Calculated properties

Compound & System & Functional & Remark & Result \\
\hline
regular Si-O bond adjacent to the Si$_4$O$_5$N$_2$/Si(001) interface & 1.4 Å into the amorphous Si4O5N2 from interface 1, total charge 0, reaction: among the atoms of Si-O + HF, a step that breaks F-H and forms Si-F and O-H & r2SCAN meta-GGA & one path at one site in one model; not checked against measurements & energy of the initial state relative to the neutral site alone and HF in the gas -0.39 eV; energy of the final state relative to the neutral site alone and HF in the gas 0.10 eV \\
a regular Si-N bond near the interface of nitrided SiO2 on the polar faces of 4H-SiC & 0.3 Å into the amorphous SiO2 from interface 1, the Si face, (0001), of 4H-SiC against nitrided SiO2, total charge 0, reaction: Si-N + HF → Si-F + H-N & r2SCAN meta-GGA & one path at one site in one model; an end point may not be fully relaxed; the path dips below its start; not checked against measurements & energy of the initial state relative to the neutral site alone and HF in the gas 0.46 eV \\
a regular Hf-O bond near the interface of orthorhombic Hf0.5Zr0.5O2(100) on amorphous SiO2 & 0.2 Å into the orthorhombic Hf0.5Zr0.5O2 from interface 1, total charge 0, reaction: among the atoms of Hf-O + HF, a step that breaks Zr-O, Hf-O, Hf-O, Hf-O, Si-O and F-H and forms Zr-O, Hf-O, Hf-O, Si-F and O-H & RPBE & one path at one site in one model; an end point may not be fully relaxed; not checked against measurements & energy of the initial state relative to the neutral site alone and HF in the gas 0.01 eV \\